With DFT-PBEsol, we obtain for orthorhombic In6IrSr (Pmma, #51) a DOS within ~0.4 eV of EF of 0.324 states/eV per atom.
Calculations on a neutral V_Sr center (site 1 of 3) in tetragonal Ag4CaSr3 (P4/mmm, #123) (32-atom supercell) with hybrid DFT (HSE06) yield a DOS within ~0.4 eV of EF of 0.604 states/eV per atom.
Calculations on tetragonal W4C3 (I4/mmm, #139) with BLYP yield a DOS within ~0.4 eV of EF of 0.407 states/eV per atom.
With vdW-DF-cx, we obtain for a neutral Zr_As center in orthorhombic IrZrAs (Imm2, #44) (24-atom supercell) a DOS within ~0.4 eV of EF of 0.482 states/eV per atom.